Computed values

crystal; case; method; remark; result
glassy GeO2; reaction Ge-O + H2 → Ge-H + H-O of one molecule with one Ge-O bond, one typical bond, r = 1.75 Å, θ(Ge–O–Ge) = 132°, nearest neighbors of attacked Ge: 4 O, of leaving O: 2 Ge; PBE0-D3(BJ) on r2SCAN+rVV10 geometries; "barely checked against measurements; a learned potential made the glass; probably about 0.2 eV too low, to judge by coupled cluster on molecules; reducing the cations instead may be far more favourable"; "transition state energy ETS (referenced to the free gas and pristine glass) 2.03 eV; energy barrier relative to the most stable pre-reaction complex at the bond 2.13 eV"
W(110) (clean surface); "reaction Hf(OiPr)4 → C12H27HfO4* + H* (by C-H scission; Hf(OiPr)4 = tetraisopropoxohafnium) at a full inhibitor layer of (dimethylamino)trimethylsilane (bound by SiMe3(NMe2) → SiC5H14N* + ½ H2; 2.0 per nm²), A = 1.48 nm² per cell"; r2SCAN+rVV10; "not checked against measurements; an unconfirmed saddle; the inhibitors move aside, over an unknown barrier"; "saddle-point energy relative to the isolated reactants 0.46 eV; activation energy from the adsorbed state 1.30 eV; transition-state destabilization by the inhibitor (positive if raised), inhibited minus uninhibited surface at their respective best sites 3.81 eV"
Si(100)-2×1:Cl, with a single Cl on every dimer atom; reaction Cl* + SiHCl3 → H* + SiCl4, A = 1.18 nm² per cell; ωB97M-V//r2SCAN+rVV10 with a CCSD(T) cluster correction; r2SCAN+rVV10 missed its lab check on barriers; saddle-point energy relative to the isolated reactants 1.83 eV
non-crystalline Al2O3 with 7.2 surface OH groups per square nanometer; "reaction O-H* + AlMe2(OiPr) → O-AlMe(OiPr)* + CH4 (AlMe2(OiPr) = isopropoxodimethylaluminium) at a full inhibitor layer of (dimethylamino)trimethylsilane (bound by SiMe3(NMe2) + H* → SiC3H9* + C2H7N; 2.7 per nm²), less one molecule per cell,, A = 1.11 nm² per cell"; r2SCAN+rVV10; "not checked against measurements; one patch of a glass that a learned potential made; the slab has a lower form"; "saddle-point energy relative to the isolated reactants -1.71 eV; activation energy from the adsorbed state 0.69 eV; transition-state destabilization by the inhibitor (positive if raised), inhibited minus uninhibited surface at their respective best sites 0.19 eV; reaction energy from the separated reactants to the adsorbed products -2.69 eV; energy of the separated products relative to the separated reactants -3.62 eV"
Ru(0001) (clean surface); "reaction [C4H11O3P]* + Ru(tmm)(CO)3 → [C4H11O3P]Ru(tmm)(CO)2* + CO (Ru(tmm)(CO)3 = tricarbonyl(trimethylenemethane)ruthenium) at a full inhibitor layer of butylphosphonic acid (bound by BuPO3H2 → PC4H10O3* + ½ H2; 5.7 per nm²), less one molecule per cell,, A = 1.57 nm² per cell"; optB88-vdW//r2SCAN+rVV10; "not checked against measurements; from a constrained structure, not a true saddle; the reference layer relaxed to a lower form"; "saddle-point energy relative to the isolated reactants 3.49 eV; activation energy from the adsorbed state 4.10 eV"
Mo(110) (clean surface); "reaction Mo(MeCp)(CO)2(NO) → O* + C8H7MoNO2* (Mo(MeCp)(CO)2(NO) = dicarbonyl(methylcyclopentadienyl)(nitrosyl)molybdenum) at a full inhibitor layer of acetic acid (bound by AcOH → C2H3O* + O* + ½ H2; 3.9 per nm²), A = 1.54 nm² per cell"; r2SCAN+rVV10; "not checked against measurements; from a constrained structure, not a true saddle"; "saddle-point energy relative to the isolated reactants -1.70 eV; transition-state destabilization by the inhibitor (positive if raised), inhibited minus uninhibited surface at their respective best sites 5.07 eV"
non-crystalline HfO2 with 6.7 surface OH groups per square nanometer; "reaction O-H* + Ru(EtCp)2 → O-Ru(EtCp)* + EtCpH (Ru(EtCp)2 = bis(ethylcyclopentadienyl)ruthenium) at a full inhibitor layer of (dimethylamino)trimethylsilane (bound by SiMe3(NMe2) + H* → SiC3H9* + C2H7N; 2.5 per nm²), less one molecule per cell,, A = 1.19 nm² per cell"; rev-vdW-DF2//r2SCAN+rVV10; "not checked against measurements; from a constrained structure, not a true saddle; one patch of a glass that a learned potential made"; "saddle-point energy relative to the isolated reactants 1.49 eV; activation energy from the adsorbed state 2.40 eV; transition-state destabilization by the inhibitor (positive if raised), inhibited minus uninhibited surface at their respective best sites 0.68 eV"
OH/NH-covered β-Si3N4(0001), with 6.0 OH nm⁻² and 6.0 NH nm⁻²; reaction MoF6 → MoF5* + F* (opening one of the surface's Si-N bonds), A = 1.50 nm² per cell; r2SCAN+rVV10; "this method missed its lab check on barriers; a lower path may exist; other bonds change too; the slab has a lower form"; saddle-point energy relative to the isolated reactants 2.08 eV